Simulation summary

r2SCAN+rVV10 gives a periodic stack of TiO2 and SiO2 (001) layers sharing one rutile lattice (3 and 3 cation planes in turn, stress-free, space group Amm2) (remark: not checked against measurements) an average bond length dav of Ti of 1.925 Å, a minimum Ti bond distance d_min of 1.855 Å, an effective number of neighbours coordinating titanium of 5.7, a maximum titanium offset with respect to its site in the ideal structure of 0.24 Å, an average bond length dav of Si of 1.795 Å and a minimum Si bond distance d_min of 1.762 Å.

r2SCAN+rVV10 predicts that anatase TiO2:Zn (1 Zn replacing Ti, 1 O vacancy, 16-formula-unit cell) (lowest-energy ordering sampled, stress-free Pm structure) (remark: not checked against measurements) has an average bond length dav of Ti of 1.932 Å, an effective number of neighbours coordinating titanium of 5.7, an average bond length dav of Zn of 2.023 Å and an effective number of neighbours coordinating zinc of 4.6.

r2SCAN+rVV10 gives rutile-phase TiO2 containing 2 Bi in place of Ti and 1 vacant O site per 8 formula units (most stable of the configurations tested, unstressed, monoclinic Cm) (remark: not checked against measurements) an average bond length dav of Ti of 1.912 Å, a minimum Ti bond distance d_min of 1.752 Å, an effective number of neighbours coordinating titanium of 4.9, a maximum titanium offset with respect to its site in the ideal structure of 0.45 Å, an average bond length dav of Bi of 2.264 Å and a minimum Bi bond distance d_min of 2.172 Å.

r2SCAN+rVV10 gives brookite TiO2 with 4 Al for Ti and 2 O vacancies in 8 formula units (lowest arrangement found, stress-free, space group Pc) (remark: not checked against measurements; the brookite cell is partly reconstructed; the brookite cell's phonons weren't tested) an average bond length dav of Ti of 1.889 Å, an effective number of neighbours coordinating titanium of 4.6, an average bond length dav of Al of 1.824 Å and an effective number of neighbours coordinating aluminum of 4.8.

r2SCAN+rVV10 gives an α-PbO2-type (TiO2)_8 cell with Al occupying 1 and V occupying 1 of the Ti positions (most stable arrangement identified, C2 cell fully relaxed at 0 GPa) (remark: not checked against measurements; the α-PbO2-type cell's phonons weren't tested) an average bond length dav of Ti of 1.932 Å, an effective number of neighbours coordinating titanium of 5.4, an average bond length dav of Al of 1.908 Å, an effective number of neighbours coordinating aluminum of 5.9, an average bond length dav of V of 1.804 Å and an effective number of neighbours coordinating vanadium of 4.6.

r2SCAN+rVV10 gives Hf-substituted anatase TiO2 (1 Hf on Ti sites per 8 formula units) ((001) epitaxial film at a biaxial misfit strain of +2%, P2 phase) (remark: not checked against measurements) an average bond length dav of Ti of 1.959 Å, a minimum Ti bond distance d_min of 1.878 Å, an effective number of neighbours coordinating titanium of 5.9, a maximum titanium offset with respect to its site in the ideal structure of 0.13 Å, an average bond length dav of Hf of 2.061 Å and a minimum Hf bond distance d_min of 2.046 Å.

r2SCAN+rVV10 gives anatase TiO2:Y (2 Y replacing Ti, 1 O vacancy, 24-formula-unit cell) (lowest-energy ordering sampled, stress-free Pm structure) (remark: not checked against measurements) an average bond length dav of Ti of 1.938 Å, an effective number of neighbours coordinating titanium of 5.7, an average bond length dav of Y of 2.192 Å and an effective number of neighbours coordinating yttrium of 5.7.

r2SCAN+rVV10 predicts that Ta-substituted anatase TiO2 with 4 of the Ti atoms replaced and 1 removed in every 16 formula units (most stable configuration found, cell and ions fully relaxed, P-4m2 symmetry) (remark: not checked against measurements) has an average bond length dav of Ti of 1.954 Å, an effective number of neighbours coordinating titanium of 5.9, an average bond length dav of Ta of 1.946 Å and an effective number of neighbours coordinating tantalum of 5.5.

r2SCAN+rVV10 predicts that rutile-structured TiO2 with Ti-site Hf substitution (3 in 8 f.u.) (one quasi-random cell, stress-free, space group Imm2) (remark: not checked against measurements) has an average bond length dav of Ti of 1.954 Å, a minimum Ti bond distance d_min of 1.869 Å, an effective number of neighbours coordinating titanium of 5.6, a maximum titanium offset with respect to its site in the ideal structure of 0.19 Å, an average bond length dav of Hf of 2.065 Å and a minimum Hf bond distance d_min of 2.049 Å.

r2SCAN+rVV10 gives rutile-structured TiO2 with Ti-site Si substitution (1 in 16 f.u.) (stress-free, space group Fmmm) (remark: not checked against measurements) an average bond length dav of Ti of 1.950 Å, a minimum Ti bond distance d_min of 1.884 Å, an effective number of neighbours coordinating titanium of 5.9, a maximum titanium offset with respect to its site in the ideal structure of 0.11 Å, an average bond length dav of Si of 1.810 Å and a minimum Si bond distance d_min of 1.796 Å.

r2SCAN+rVV10 predicts that rutile-phase TiO2 containing 2 Ba in place of Ti and 2 vacant O sites per 8 formula units (most stable arrangement identified, C2 cell fully relaxed at 0 GPa) (remark: not checked against measurements; the rutile cell is probably only metastable; the rutile cell is partly reconstructed; functionals give different space groups; the structure is a saddle, not a minimum) has an average bond length dav of Ti of 1.876 Å, a minimum Ti bond distance d_min of 1.776 Å, an effective number of neighbours coordinating titanium of 4.4, a maximum titanium offset with respect to its site in the ideal structure of 1.04 Å, an average bond length dav of Ba of 2.680 Å and a minimum Ba bond distance d_min of 2.579 Å.

r2SCAN+rVV10 gives TiO2 with a rutile-type crystal structure ((100) film strained 25% of the way to the lattice of SnO2, space group Pnn2) (remark: not checked against measurements) an average bond length dav of Ti of 1.961 Å, a minimum Ti bond distance d_min of 1.913 Å, an effective number of neighbours coordinating titanium of 5.9, a maximum titanium offset with respect to its site in the ideal structure of 0.07 Å and a maximum oxygen offset with respect to its site in the ideal structure of 0.03 Å.